With PET-OMat-S (machine-learned potential), we obtain for TaMoRu2Si2 (Pmm2) (2 + 2 superlattice) an atomic volume of 14.5 Å³ per atom.

With MGGAC, we obtain for Mn2FePb3 (Cmmm) an average DOS within approximately ±0.4 eV of the Fermi level of 0.510 states/eV per atom, an electron spin polarization in an energy window around EF of -13.72 % and a maximum local spin moment of 3.539 μB.

With r²SCAN, we obtain for InCdZn₂Ca₂Ba (R-3m, No. 166) (2:2 superlattice) an atomic volume of 30.0 Å³ per atom.

Calculations on the Ag-Sn compound Ag₅Sn (Cmmm, No. 65) with rMS-RPBEl (remark: doubtful: it includes the strain energy of another functional's geometry) yield an E_form of -0.03 eV per atom.